Computed values

Calculations on an O atom (bonded to 1 In, 2 Ga and 1 Zn; 3.51 Å from the defect) at interstitial H (charge +1; as a hydroxyl; nearest metals Zn at 2.4 Å, Zn at 2.5 Å, Zn at 2.6 Å, Ga at 2.6 Å and In at 2.6 Å) in amorphous InGaZnO₄ generated with a cooling rate of 270 K/ps with r²SCAN (remark: not checked against measurements; a learned potential made the glass; without the cell's charged background, about 0.2 eV higher per unit of positive charge; with the core hole its sign may differ) yield an initial-state contribution to the O 1s binding energy shift from the average over O atoms in the defect-free film of 0.43 eV and an initial-state ΔBE(O 1s) vs. the same atom without the defect of 0.10 eV.
With r²SCAN, we obtain for an O atom (bonded to 2 In and 1 Ga; 4.00 Å from the defect) at an O vacancy holding one H (charge +1; as H on metal; the missing O was bonded to 4 In; nearest metals In at 2.0 Å, In at 2.1 Å, In at 2.2 Å, In at 2.8 Å and In at 3.7 Å) in amorphous In-Ga-Zn oxide (In:Ga:Zn = 4:1:1) (remark: not checked against measurements; a learned potential made the glass; without the cell's charged background, about 0.2 eV higher per unit of positive charge; with the core hole its sign may differ) an initial-state contribution to the O 1s binding energy shift from the average over O atoms in the defect-free film of -0.09 eV and an initial-state ΔBE(O 1s) vs. the same atom without the defect of -0.50 eV.
With r²SCAN, we obtain for an O atom (bonded to 4 In; 3.97 Å from the defect) at interstitial H (charge -1; as a hydroxyl; nearest metals In at 2.7 Å, In at 2.8 Å, In at 2.9 Å, In at 3.0 Å and In at 3.1 Å) in amorphous In₂O₃ (remark: not checked against measurements; a learned potential made the glass; it may ionize in a larger cell; metals trap two of the electrons, and in HSE06 such forms are almost never as stable as charge +1; without the cell's charged background, about 0.2 eV higher per unit of positive charge; with the core hole its sign may differ) an initial-state contribution to the O 1s binding energy shift from the average over O atoms in the defect-free film of 0.18 eV and an initial-state ΔBE(O 1s) vs. the same atom without the defect of 0.08 eV.
With r²SCAN, we obtain for an O atom (bonded to 2 In and 2 Zn; 3.49 Å from the defect) at an O vacancy (charge 0; the missing O was bonded to 3 In and 1 Zn; nearest metals In at 1.8 Å, Zn at 1.8 Å, In at 2.5 Å, In at 3.1 Å and Zn at 3.6 Å) in a-In–Ga–Zn–O with cation ratio In:Ga:Zn = 4:2:3 (remark: not checked against measurements; a learned potential made the glass; with the core hole its sign may differ) an initial-state contribution to the O 1s binding energy shift from the average over O atoms in the defect-free film of 0.25 eV and an initial-state ΔBE(O 1s) vs. the same atom without the defect of -0.13 eV.
Calculations on an O atom (bonded to 1 Ga and 3 Zn; 3.90 Å from the defect) at interstitial H (charge -1; as a hydroxyl; nearest metals Zn at 2.3 Å, Zn at 2.4 Å, In at 2.5 Å, Ga at 2.6 Å and Ga at 2.8 Å) in amorphous In-Ga-Zn oxide (In:Ga:Zn = 1:1:2) with r²SCAN (remark: not checked against measurements; a learned potential made the glass; it may ionize in a larger cell; metals trap two of the electrons, and in HSE06 such forms are almost never as stable as charge +1; without the cell's charged background, about 0.2 eV higher per unit of positive charge; with the core hole its sign may differ) yield an initial-state contribution to the O 1s binding energy shift from the average over O atoms in the defect-free film of -0.08 eV and an initial-state ΔBE(O 1s) vs. the same atom without the defect of -0.08 eV.
Calculations on an O atom (bonded to 3 In and 1 Zn; 3.53 Å from the defect) at interstitial H (charge +1; as a hydroxyl; nearest metals Zn at 2.3 Å, In at 2.6 Å, In at 2.6 Å, Zn at 2.6 Å and In at 2.9 Å) in amorphous indium zinc oxide with an atomic In:Zn ratio of 2:1 with r²SCAN (remark: not checked against measurements; a learned potential made the glass; without the cell's charged background, about 0.2 eV higher per unit of positive charge; with the core hole its sign may differ) yield an initial-state contribution to the O 1s binding energy shift from the average over O atoms in the defect-free film of 0.46 eV and an initial-state ΔBE(O 1s) vs. the same atom without the defect of 0.15 eV.
Calculations on an O atom (bonded to 1 In and 3 Zn; 3.16 Å from the defect) at an O vacancy (charge +2; the missing O was bonded to 1 In, 1 Ga and 1 Zn; nearest metals Ga at 2.3 Å, Zn at 2.4 Å, In at 2.5 Å, Ga at 2.7 Å and Zn at 3.2 Å) in a-In–Ga–Zn–O with cation ratio In:Ga:Zn = 1:3:6 with r²SCAN (remark: not checked against measurements; a learned potential made the glass; without the cell's charged background, about 0.2 eV higher per unit of positive charge; with the core hole its sign may differ) yield an initial-state contribution to the O 1s binding energy shift from the average over O atoms in the defect-free film of 0.07 eV and an initial-state ΔBE(O 1s) vs. the same atom without the defect of 0.12 eV.
Calculations on an O atom (bonded to 2 Ga and 1 Zn; 3.11 Å from the defect) at an O vacancy (charge +2; the missing O was bonded to 3 Ga and 1 Zn; nearest metals Ga at 2.1 Å, Ga at 2.3 Å, Ga at 2.8 Å, Zn at 2.9 Å and Ga at 3.1 Å) in amorphous gallium zinc oxide with an atomic Ga:Zn ratio of 5:1 with r²SCAN (remark: not checked against measurements; a learned potential made the glass; includes a lasting rearrangement of the glass; without the cell's charged background, about 0.2 eV higher per unit of positive charge; with the core hole its sign may differ) yield an initial-state contribution to the O 1s binding energy shift from the average over O atoms in the defect-free film of 0.31 eV and an initial-state ΔBE(O 1s) vs. the same atom without the defect of 0.21 eV.
With r²SCAN, we obtain for an O atom (bonded to 3 In and 1 Zn; 3.34 Å from the defect) at an O vacancy (charge +2; the missing O was bonded to 3 In and 1 Zn; nearest metals In at 2.3 Å, In at 2.7 Å, Zn at 2.7 Å, In at 2.8 Å and In at 3.4 Å) in a-In–Ga–Zn–O with cation ratio In:Ga:Zn = 5:1:3 (remark: not checked against measurements; a learned potential made the glass; includes a lasting rearrangement of the glass; without the cell's charged background, about 0.2 eV higher per unit of positive charge; with the core hole its sign may differ) an initial-state contribution to the O 1s binding energy shift from the average over O atoms in the defect-free film of 0.15 eV and an initial-state ΔBE(O 1s) vs. the same atom without the defect of -0.10 eV.
Calculations on an O atom (bonded to 3 In; 3.28 Å from the defect) at an O vacancy (charge 0; the missing O was bonded to 2 In and 1 Zn; nearest metals In at 1.7 Å, In at 1.9 Å, Zn at 2.1 Å, In at 3.4 Å and In at 3.5 Å) in a-In–Ga–Zn–O with cation ratio In:Ga:Zn = 10:1:1 with r²SCAN (remark: not checked against measurements; a learned potential made the glass; it may ionize in a larger cell; with the core hole its sign may differ) yield an initial-state contribution to the O 1s binding energy shift from the average over O atoms in the defect-free film of -0.06 eV and an initial-state ΔBE(O 1s) vs. the same atom without the defect of -0.07 eV.